{"formula": "a shorted capacitor of wurtzite Al0.86B0.14N (0001) between MoSi2(110) electrodes", "case": "8 cation planes thick, ordered alloy with zigzag chains of the rarer cation, tetragonal MoSi2 strained to fit the film, abrupt single-domain model, planes counted from the interface that the polarization points away from", "xc": "r2SCAN+rVV10", "remark": "not checked against measurements; an electrode reconstructed", "layer-resolved out-of-plane cation–anion polar shift (cation layer 1) [Å]": 0.54, "layer-resolved out-of-plane cation–anion polar shift (cation layer 2) [Å]": 0.55, "layer-resolved out-of-plane cation–anion polar shift (cation layer 3) [Å]": 0.55, "layer-resolved out-of-plane cation–anion polar shift (cation layer 4) [Å]": 0.55, "layer-resolved out-of-plane cation–anion polar shift (cation layer 5) [Å]": 0.55, "layer-resolved out-of-plane cation–anion polar shift (cation layer 6) [Å]": 0.56}